Calculated properties

- PdPtSi [P-62m], (10-10) face, film 16.8 angstroms in thickness: DFT-PBE surface energy 1.5 J m⁻²
- AlBN2 [R3m], (11-20) face, film 4.3 angstroms in thickness: DFT (LDA) (remark: doubtful: it includes the strain energy of another functional's geometry) surface energy 2.3 J m⁻²
- MoSi2-type AlAu2, (001) face, film 17.5 angstroms in thickness: MACE-MPA-0 (machine-learned potential) surface energy 1.0 J m⁻²
- Al2PAs [R3m], (11-20) surface, 9.9 Å film: revPBE (remark: doubtful: it includes the strain energy of another functional's geometry) surface energy 0.7 J m⁻²